{"formula": "yttrium dicarbide/InGaP2(001) contact", "xc": "DFT (r2SCAN)", "interfacial energy [J/m^2]": -0.17}